{"formula": "InGaZnO4 (amorphous)", "case": "O atom (bonded to 3 In and 1 Ga at 2.04 to 2.38 Å), defect-free, melt-quenched sample 5", "xc": "r2SCAN", "remark": "such values missed their lab check; a learned potential made the glass", "¹⁷O quadrupole coupling constant (C_Q) [MHz]": -1.18, "quadrupolar asymmetry parameter ηQ": 0.75}